First-principles data

[HSE06] diamond cubic Si in Fd-3m, In on Si's site, charge 0, spin 1/2, about Cs symmetry, nucleus: Si with 3 Si at 2.33 Å and 1 In at 2.60 Å, with the most spin (remark: the cell is far too small for this state; the isotropic part lacks core polarization): principal ²⁹Si hyperfine value (smallest in size) = -3.91 MHz, principal ²⁹Si hyperfine value (middle in size) = -4.05 MHz, principal ²⁹Si hyperfine value (largest in size) = -67.2 MHz
[PBEsol ΔSCF on r2SCAN+rVV10 geometries] bare (111)-oriented copper surface, Al atom (bonded to 3 C, and to 3 Cu of the surface) of intact adsorbed AlEt3, coverage 1.14 per nm² (remark: its lab check passed, but had no case like this; its calibration, in a metal, may not carry over): core-level Al 2p3/2 binding energy (from the Fermi level, calibrated to one measured line) = 72.24 eV
[r2SCAN+rVV10] Ru(0001), with a quarter layer of O in hcp hollows (2×2), C atom (bonded to 2 H, C and S) of intact adsorbed BuSH, coverage 0.99 per nm²: bond length C-H = 1.09 Å, bond length C-C = 1.52 Å, bond length C-S = 1.84 Å, height above the adsorbate-free surface's top heavy atom = 2.3 Å
[HISS] interfacial Si dangling bond with two Si and one Ge neighbours at SiO2 on Si0.5Ge0.5(001) coherently strained to Si, 0.8 Å into the Si0.5Ge0.5 from interface 2, total charge 0, reaction: Si• + H2 → Si-H + H (remark: one path at one site in one model; the released atom ends up bonded, not free; the same calculation in HSE06 missed its lab check): energy of the initial state relative to the neutral dangling bond alone and H2 in the gas = 0.26 eV, energy of the transition state relative to the neutral dangling bond alone and H2 in the gas = 1.41 eV, reaction energy from separated reactants to separated products = 1.08 eV
[BEEF-vdW on rev-vdW-DF2 geometries] clean alpha-Al2O3 (0001), ordered monolayer of the phosphonic acid C11H25O4P (R-PO(OH)2 → RPO3H* + H*, R = 11-hydroxyundecyl, H* on a surface anion), 3.41 molecules per nm², 2 per cell (remark: not checked against measurements; protons moved, so the layer isn't quite the equation's product; includes a rearrangement of the surface): reaction energy per molecule (from the uncoated surface and the gas, negative if favourable) = -4.06 eV
[PBEsol] rocksalt (RS) Al0.75Sc0.25N supercell with 18.8 substitutional Zn atoms per 100 cation sites and 6.25 compensating vacancies per 100 N sites, stress-free, one quasi-random Al27Sc12Zn9N45 cell (remark: not checked against measurements): lattice constant a = 4.225 Å
[HSE06] ZB InP, In vacancy (V_In), charge 0, spin 1/2, about Cs symmetry, nucleus: In with 3 P at 2.59 to 2.70 Å and 1 In at 3.09 Å, 3.65 Å from the atom with the most spin, mean of 2 alike (remark: a lower, rearranged state exists; the state is in doubt; the isotropic part lacks core polarization): isotropic ¹¹⁵In hyperfine coupling a = 480 MHz, axial ¹¹⁵In hyperfine coupling b (A∥ = a + 2b) = 20.4 MHz
[r2SCAN+rVV10] single S atom interacting with a perfect free-standing monolayer of 1H-WS2 (remark: r2SCAN+rVV10 missed the one such barrier measured; bonds of the sheet break open; the guest pulls one of the sheet's atoms from its place; changing places with one of the sheet's atoms may be far easier; changing places with one of the sheet's atoms is probably far easier): energy relative to the free atom (at the transition state for passing through) = 4.09 eV
[r2SCAN molecular dynamics] chlorinated monoclinic HfO2(-111), with 2.3 terminal Cl and 6.9 bridging Cl per nm², one impact of a neutral 25 eV Ar atom, incident along the normal, aimed at a point 0.1 Å from the highest atom, which is Cl, on a line that passes 0.07 Å from Cl 2.1 Å above the top and 0.70 Å from Hf 0.2 Å below the top, slab at 0 K (remark: not checked against measurements; one trajectory, not a mean): kinetic energy of the reflected Ar = 0.54 eV, share of its energy that the reflected Ar keeps = 2.1 %, exit angle of the reflected Ar (from the normal) = 52 degrees, scattering angle of the reflected Ar (from its incident direction) = 128 degrees
[B2GP-PLYP-D3(BJ)//ωB97X-D3(BJ)] F⁻ + TeH⁺ ion-pair channel of gas-phase TeHF under electron impact (remark: not checked against measurements): thermochemical threshold energy at 0 K = 8.95 eV
[transition-state theory on ωB97M(2)//PBE0-D3(BJ)] the gas-phase reaction SeH(NHtBu) → Se + tBuNH2 (remark: not checked against measurements; the products need a change of spin): log10 of the high-pressure rate constant in s⁻¹ (200 °C) = -2.8, log10 of the high-pressure rate constant in s⁻¹ (300 °C) = 0.0, log10 of the high-pressure rate constant in s⁻¹ (400 °C) = 2.0
[PBEsol] (Gd,Ga):ZrO2, tetragonal P42/nmc, 6.25% Gd plus 6.25% Ga cation-site substitution with compensating vacancies on 3.12% of O sites, stress-free, one quasi-random Zr28Gd2Ga2O62 cell (remark: not checked against measurements): mean optical permittivity = 5.42
[transition-state theory on r2SCAN+rVV10] amorphous SiBCN network in which 8% of the atoms are hydrogen (simulation cell Si28B24N54C8H10), reaction B-C + NH3 → B-NH2 + H-C of one molecule with one B-C bond, at one 1.55 Å bond picked as typical, with the attacked B bonded to 2 N and 1 C, and the leaving C to 2 B and 2 Si at angles of 99°, 111° and 118° to the bond (remark: not checked against measurements; the glass is a bond-switching model; other bonds change too; this glass's gap and easiest reactions may be those of defects; may be several orders of magnitude too high; no tunnelling or back reaction): log10 of the rate per bond in s⁻¹ (in equilibrium with the gas at 1 bar, 25 °C) = -33.3
[r2SCAN+rVV10] Hf0.5Zr0.5O2:In (Pca2₁, 12.5% cation-site substitution, 3.12% of O sites vacant for charge balance), stress-free, one quasi-random Hf14Zr14In4O62 cell: mean Born effective charge of In = 3.57 e, mean Born effective charge of Hf = 5.18 e, mean Born effective charge of Zr = 5.27 e, mean Born effective charge of O = -2.59 e
[PBE0-D3(BJ) on r2SCAN+rVV10 geometries] vitreous Si4O5N2, reaction Si-O + H2O → Si-OH + H-O of one molecule with one Si-O bond, at one 1.65 Å bond picked for a low transition state, with the attacked Si bonded to 2 O and 2 N, and the leaving O to 2 Si at an angle of 91° to the bond (remark: a learned potential made the glass): computed gap of the cell at Γ (before the molecule comes) = 6.07 eV, computed gap of the cell at Γ (with the molecule beside it, before it reacts) = 5.99 eV, computed gap of the cell at Γ (in the product) = 6.17 eV
[r2SCAN] amorphous multicomponent oxide with In, Ga and Zn cations in a mole ratio of 5:1:3, Zn atom (with a share of the trapped electrons; neighbours O at 1.98, 2.02 and 2.09 Å; nearest metal In at 2.64 Å; 2.36 Å from the defect) at interstitial H (charge -1; as a hydroxyl; nearest metals Zn at 2.4 Å, Zn at 2.5 Å, In at 2.5 Å, In at 2.9 Å and In at 3.3 Å) (remark: not checked against measurements; a learned potential made the glass; it may ionize in a larger cell; metals trap two of the electrons, and in HSE06 such forms are almost never as stable as charge +1; includes a lasting rearrangement of the glass; without the cell's charged background, about 0.2 eV higher per unit of positive charge; with the core hole its sign may differ): initial-state Zn 1s binding-energy shift (relative to its element's mean in the defect-free film) = 0.75 eV, initial-state Zn 1s binding-energy shift (relative to the same atom without the defect) = 1.06 eV
[HSE06-D3(BJ)//r2SCAN+rVV10] m-ZrO2(-111) hydroxylated with 4.5 bridging OH nm⁻², reaction MoO2Br2 → MoO2Br* + Br*, 1.33 nm² cell (remark: not checked against measurements): reaction energy (from the separated reactants to the adsorbed products) = -2.90 eV
[r2SCAN on r2SCAN+rVV10 geometries] bare Ir(111), intact adsorbed Mo(CO)6, coverage 0.98 per nm² (remark: at best metastable, as a reacted form is lower): work function with the adsorbate = 5.86 eV
[collision-limit rate theory on ωB97M-V//ωB97X-D3(BJ)] homogeneous gas-phase protolytic reaction between WOF4 and HCOOH producing WO(HCOO)F3 and HF (remark: this method missed its lab check on rates; no saddle was found, and the real rate may be far lower): log10 of an upper bound on the reaction probability per collision (100 °C, high-pressure limit) = -3.2, log10 of an upper bound on the reaction probability per collision (200 °C, high-pressure limit) = -2.7, log10 of an upper bound on the reaction probability per collision (300 °C, high-pressure limit) = -2.4, log10 of an upper bound on the reaction probability per collision (400 °C, high-pressure limit) = -2.1
[optB88-vdW on rev-vdW-DF2 geometries] bare (110)-oriented tungsten surface, ordered monolayer of the alcohol C4H10O (R-OH → RO* + ½ H2, R = butyl), 4.04 molecules per nm², 2 per cell (remark: this kind of calculation missed its lab check; such changes were mostly too negative; noisy by about 0.05 eV): change in work function on coating = -2.17 eV
[BEEF-vdW on rescaled rev-vdW-DF2 geometries] inward hopping of O atoms at the IrAl(110) surface with Al/Ir termination, 2.0 O atoms/nm², from its most stable site up to 2.15 Å deep to that 2.15 to 4.3 Å deep (remark: not checked against measurements; a whole plane shifted sideways, so it may depend on the slab's size): overall barrier (without zero-point energy) = 0.74 eV
[B2GP-PLYP-D3(BJ)//ωB97X-D3(BJ)] gas-phase dissociative ionization e⁻ + SnF4(py) → SnF4 + pyridine⁺ + 2 e⁻, py: pyridine (remark: not checked against measurements): thermochemical threshold energy at 0 K = 10.48 eV
[scalar-relativistic r2SCAN] free pair of neutral magnesium and molybdenum atoms, lowest electronic state found, head-on collision, by centre-of-mass energy (remark: not checked against measurements): distance of closest approach (at 1 eV) = 2.204 Å, distance of closest approach (at 3 eV) = 1.966 Å, distance of closest approach (at 10 eV) = 1.603 Å, distance of closest approach (at 30 eV) = 1.293 Å, distance of closest approach (at 100 eV) = 0.993 Å, distance of closest approach (at 300 eV) = 0.724 Å
[r2SCAN+rVV10] polar orthorhombic (Pca21) ZrO2 with Ce on 6.25% of the cation sites, with the dopants filling adjacent cation planes in turn, normal to the polar phase's b axis, stress-free, Zr30Ce2O64 cell, uniform polarization reversal through the tetragonal structure (remark: not checked against measurements): switching barrier = 34.0 meV per formula unit, energy of the reversed state relative to the start, with the dopants left in place = -0.1 meV per formula unit, spontaneous polarization (half the charge switched along c) = 51.3 μC/cm²
[HSE06 ΔSCF on r2SCAN geometries] reduced-density amorphous InGaZnO4 (ρ = 5.24 g cm⁻³), In atom (neighbours O at 2.04, 2.13, 2.14, 2.18 and 2.30 Å; nearest metal Zn at 3.14 Å; 3.21 Å from the defect) at interstitial H (charge +1; as a hydroxyl; nearest metals Zn at 2.5 Å, Zn at 2.6 Å, Zn at 2.6 Å, In at 2.7 Å and In at 3.2 Å) (remark: not checked against measurements; a learned potential made the glass; includes a lasting rearrangement of the glass; without the cell's charged background, about 0.2 eV higher per unit of positive charge): core-level In 3d binding-energy shift (relative to its element's mean in the defect-free film) = -0.11 eV
[HISS] F on O's site in amorphous Ga-Zn oxide (Ga:Zn = 2:1), at an O site originally bonded to Ga at 1.83 Å, Ga at 1.94 Å, Zn at 2.09 Å (remark: a learned potential made the glass; not checked against measurements; one site in one model): transition level below conduction band (+1/-1) = -0.33 eV
[ωB97M-V//ωB97X-D3(BJ)] gas-phase dissociation Nb(NtBu)(OH)2⁺ → Nb(NtBu)(OH)⁺ + OH (remark: not checked against measurements): dissociation energy at 0 K = 4.86 eV
[HSE06] β-Si3N4, O interstitial defect (O_i), charge +1, spin 1/2, about C1 symmetry, nucleus: O with 1 N at 1.30 Å and 1 Si at 1.66 Å, part of the defect, 1.3 Å from the atom with the most spin: isotropic ¹⁷O hyperfine coupling a = -51.5 MHz, axial ¹⁷O hyperfine coupling b (A∥ = a + 2b) = -40.6 MHz, quadrupole coupling eQVzz/h of ¹⁷O = -11.7 MHz, field-gradient asymmetry η = 0.88, net spin on the atom (in its Voronoi cell) = 0.217 electrons, net s spin on the atom (in its PAW sphere) = 0.007 electrons
[r2SCAN] Zn-Si co-doped h-BN-like AlN (8.33% Zn, 8.33% Si of cation sites), constrained to be planar, clamped to the wurtzite phase's (0001) plane at -1% biaxial strain, one quasi-random Al40Zn4Si4N48 cell (remark: the same calculation in HSE06 missed its lab check): computed band gap (counting any defect levels) = 3.75 eV
[scalar-relativistic CCSD(T)] free pair of neutral strontium and tantalum atoms, lowest electronic state found, relative to the separate atoms (remark: not checked against measurements; lacks spin-orbit coupling, which matters here; less sure, as one determinant describes the pair poorly): interaction energy (2.2 Å apart) = 1.905 eV, interaction energy (2.4 Å apart) = 0.931 eV
[harmonic transition-state theory on optB88-vdW//rev-vdW-DF2] the reaction CH3CH2OH* → CH2CH2OH* + H* on Mo(110) (remark: the same calculation in rev-vdW-DF2 missed its lab check on barriers): log10 of the forward rate constant in s⁻¹ (200 °C) = 6.2, log10 of the forward rate constant in s⁻¹ (300 °C) = 7.2, log10 of the forward rate constant in s⁻¹ (400 °C) = 8.0, log10 of the backward rate constant in s⁻¹ (300 °C, per site at unit coverages) = 3.0, log10 of the reaction probability per collision from the gas (300 °C) = -1.5
[harmonic transition-state theory on r2SCAN+rVV10//rev-vdW-DF2] splitting of surface-bound MoF5 into adsorbed MoF4 and one fluorine adatom on the silicon-terminated (112) face of tetragonal MoSi2 precovered with 7.3 hydrogen atoms per square nanometer, 1.24 nm² cell (remark: the same calculation in rev-vdW-DF2 missed its lab check on clean surfaces' barriers; the layer rearranges into a higher form than its reference, and a lower one may exist; no saddle, as the path falls straight to the products; may be too fast, as any rise to the separated fragments isn't counted; further bonds break past the saddle): log10 of the reaction probability per collision from the gas (300 °C, if the layer doesn't block it) = 0.0